First-principles data

Crystal; Symmetry; System; Functional; Remark; Result; measured
CsRb3CaCr3Br6Cl6; P1; -; r2SCAN+rVV10; -; calculated energy gap 0.89 eV; -
HgZn2In4Se9; P1; -; r2SCAN+rVV10; -; crystal binding energy relative to isolated atoms 3.11 eV atom⁻¹; -
Y2PtO5; C2/m; no spin; DFT (r2SCAN); -; formation energy from the elements -2.71 eV atom⁻¹; -
NaAlH4; P21/c; -; r2SCANh; -; net magnetization 0.00 μ_B/atom; -
Y2Sc2ZrP3; P21/m; -; r2SCAN+rVV10; -; V/N 20.9 Å³/atom; -
K3CaY3Te7; R3m; -; r2SCAN+rVV10; -; formation energy from the elements -1.67 eV atom⁻¹; -
Nb4V3Mn11; P4/mmm; -; DFT (PBEsol); the magnetic order is undecided; net magnetization 0.03 μ_B/atom; -
NbMo6S8; R-3; j: 0.1, double counting: fixed, bands: pbesol, kelvin: 600; PBEsol+DMFT at 600 K with J = 0.1 eV and a fixed double counting, paramagnetic; -; "DMFT bandgap Eg in the PM phase 0.0 eV; DMFT mass enhancement 1/Z 1.47; DMFT electronic specific heat coefficient per formula unit 29.2 mJ/(mol K²); largest long-time local moment (z component, paramagnetic DMFT) 0.73 μB; maximum root-mean-square z component of the instantaneous local moment in DMFT 1.66 μB"; NbMo6S8 (Chevrel phase, R-3): band gap = 0 eV (a metal, no gap)
AlVO4; I-4; (100) surface; DFT (r2SCAN); -; IP 8.40 eV; -
TeS7; P21/c; -; hybrid DFT (HSE06); -; calculated energy gap 2.57 eV; -
antiperovskite Co3ZnC; -; -; DFT (r2SCAN); -; "largest atomic magnetic moment 1.19 μB; magnetisation μ0M 0.00 T; lowest energy among non-FM spin configurations, referenced to FM -32.3 meV per magnetic atom"; -
GaO; Pnnm; -; DFT (r2SCAN); -; formation energy from the elements -1.73 eV atom⁻¹; -
VNiB; F-43m; -; DFT (r2SCAN); -; "shear modulus 57 GPa; Young's modulus (Y) 159 GPa"; -
Mg3MnScN4; C2/m; -; DFT (r2SCAN); -; V/N 11.7 Å³/atom; -
La3ScO6; Pm; no spin; r2SCAN+U; -; calculated energy gap 3.41 eV; -
Ti3BO; Cmcm; -; DFT (r2SCAN); -; formation energy from the elements -1.53 eV atom⁻¹; -